Simulation summary

## BaCdAgGe2 (space group I-4m2, No. 119)
PET-OMAD-S (machine-learned potential) results
remark: without LO-TO splitting
highest phonon wavenumber at q = 0 (without LO–TO splitting): 208 1/cm